SCAN run on Si₇C [#146] (remark: doubtful: it includes the strain energy of another functional's geometry) finished: ΔE_mix vs. Ia3̄ Si and Ia3̄ C = 47.54 meV per atom
HSE run on TiO₂, (001)-oriented film, around 14 angstroms thick, outermost oxygen swapped out for selenium finished: calculated minimum direct energy gap = 2.907 eV
MACE-MPA-0 (machine-learned potential) run on Pt₂S₂SeTe [#6], Seᵢ[0], 24-atom simulation cell, with respect to the elemental phases (remark: doubtful: it includes the strain energy of another functional's geometry) finished: formation energy = 4.0 eV
DFT-LDA run on Sc5InN6 [P-3m1] finished: calculated maximum bandgap in the neighbourhood of the Fermi energy = 0.241 eV, calculated energy gap between occupied and unoccupied states = 0.241 eV